Computed values

[r²SCAN+rVV10] RuTaBa2O6 (space group P4/mmm): density of states within about 0.4 eV of the Fermi level = 0.160 states/eV per atom, spin polarisation near the Fermi level = -46.28 %, largest spin moment on one atom = 0.652 μB
[PBEsol] GaAu2BaSi (space group P4/nmm), Vac(Ba)× center, 30 atoms per supercell: density of states within about 0.4 eV of the Fermi level = 0.502 states/eV per atom
[r²SCAN+rVV10] CuNiYSi2 (space group I-4m2), Vac(Si)× center, 25 atoms per supercell: density of states within about 0.4 eV of the Fermi level = 0.457 states/eV per atom
[SOGGA] Zr3Co8Ni (space group Cm), neutral Zr-on-Co antisite (site 1 of 4), 36-atom cell: density of states within about 0.4 eV of the Fermi level = 1.325 states/eV per atom, spin polarisation near the Fermi level = -40.00 %, net spin moment of the cell = 17.46 μB, largest spin moment on one atom = 1.057 μB
[MS2] rutile iridium oxide, Ca(Ir) center, 1 out of 8: density of states within about 0.4 eV of the Fermi level = 0.524 states/eV per atom
[PBEsol] BaTi4O6 (space group P4/mmm): density of states within about 0.4 eV of the Fermi level = 0.434 states/eV per atom
[PBEsol] ordered Ta0.875Nb0.125 (space group I4/mmm), Zr(Ta) center (site 1 of 3), dopant: Zr, 14.3%: density of states within about 0.4 eV of the Fermi level = 1.396 states/eV per atom
[r2SCAN] zirconium disilicide (space group C2/c), Cd(Zr) center, 1 out of 10: density of states within about 0.4 eV of the Fermi level = 0.217 states/eV per atom
[SOGGA] In2Au2Ni3 (space group R-3m): density of states within about 0.4 eV of the Fermi level = 0.596 states/eV per atom
[PBEsol] In3AgCu2Mg6Ba3 (space group Fmm2): density of states within about 0.4 eV of the Fermi level = 0.633 states/eV per atom
[PBEsol] Co3GaAl2 (space group P4/mmm), Hg substituting for Ga, 1 in 4: density of states within about 0.4 eV of the Fermi level = 0.535 states/eV per atom
[r2SCAN] LaY3Ag2 (space group P4/mmm): density of states within about 0.4 eV of the Fermi level = 1.046 states/eV per atom, shear modulus (Hill average) = 23.29 GPa, Young's modulus (Hill average) = 60.04 GPa, elastic constant C11 = 78.10 GPa, elastic constant C12 = 35.75 GPa, elastic constant C13 = 34.75 GPa